When PdLiIn2 (space group Fm-3m) is calculated with MACE-MPA-0 (machine-learned potential), the E_f is -0.46 eV per atom.
We ran OFR2 on Ag2Zn3Al3 (space group R32) (remark: doubtful) and found that its DOS within ~0.2 eV of EF is 0.177 states/eV per atom.
We ran BEEF-vdW on KLiMg3O4 (space group Cm) and found that its me* is 0.40 mₑ.
We ran HSE06 on In4AlBi3Sb2 (space group C2) (remark: doubtful: it includes the strain energy of another functional's geometry) and found that its mixing enthalpy with respect to I-4 In4AlSb5 and I-4 In4AlBi5 is 2.879 meV/atom.